Calculated properties

gas-phase reaction Ir(CH2CHCH2)(CO)3 → Ir(CH2CHCH2)(CO)2 + CO | PBE0-D3(BJ) (remark: not checked against measurements) | reaction enthalpy at 298 K: 86.1 kJ/mol | reaction entropy at 298 K and 1 bar: 152 J/(mol K)
gas-phase reaction CH3CHCHCCH → CH2CCHCCH + H2 | PBE0-D3(BJ) (remark: not checked against measurements) | reaction enthalpy at 298 K: 194.8 kJ/mol | reaction entropy at 298 K and 1 bar: 121 J/(mol K)
gas-phase reaction Sn(NEt2)4 + H2S → Sn(NEt2)3(SH) + HNEt2 | ωB97M-V//PBE0-D3(BJ) (remark: not checked against measurements) | reaction enthalpy at 298 K: -61.7 kJ/mol | Gibbs energy of reaction at 298 K and 1 bar: -79 kJ/mol | Gibbs energy of reaction at 500 K and 1 bar: -89 kJ/mol | Gibbs energy of reaction at 700 K and 1 bar: -100 kJ/mol
gas-phase ligand exchange between ScCl₃ and AlH(CH₃)₂ to form ScHCl₂ and Al(CH₃)₂Cl | ωB97M-V//ωB97X-D3(BJ) (remark: not checked against measurements) | reaction enthalpy at 298 K: 41.9 kJ/mol | Gibbs energy of reaction at 100 °C and 1 bar: 37.4 kJ/mol | Gibbs energy of reaction at 200 °C and 1 bar: 35.7 kJ/mol | Gibbs energy of reaction at 300 °C and 1 bar: 33.9 kJ/mol | Gibbs energy of reaction at 400 °C and 1 bar: 32.1 kJ/mol
Rh(CO)₄ + CH₄ abstraction channel of the gas-phase RhH(CO)₄ + CH₃ reaction | PW6B95-D3(BJ)//ωB97X-D3(BJ) (remark: the same calculation in ωB97M-V missed its lab check on transition metals' reaction enthalpies) | reaction enthalpy at 298 K: -166.4 kJ/mol
gas-phase reaction ZnMe(NEtMe) → ZnMe(NHMe) + C2H4 | ωB97M-V//PBE0-D3(BJ) (remark: not checked against measurements) | reaction enthalpy at 298 K: 81.8 kJ/mol | Gibbs energy of reaction at 298 K and 1 bar: 31 kJ/mol | Gibbs energy of reaction at 500 K and 1 bar: -5 kJ/mol | Gibbs energy of reaction at 700 K and 1 bar: -39 kJ/mol
gas-phase reaction CH3CH2SH + cyclo[OSiH2OSiH2OSiH2] → CH3CH2SSiH2OSiH2OSiH2OH, second reactant: a molecular model of a siloxane ring of three Si; surface modeled: silica | r2SCAN-D4//ωB97X-D3(BJ) (remark: not checked against measurements) | reaction enthalpy at 298 K: 17.1 kJ/mol
the gas-phase reaction Ir(acac)(CO)2 → Ir(CO)2 + acac, acac: acetylacetonate | PBE0-D3(BJ) (remark: not checked against measurements; spin-orbit coupling is treated only roughly) | reaction enthalpy at 298 K: 432.6 kJ/mol | reaction entropy at 298 K and 1 bar: 209 J/(mol K)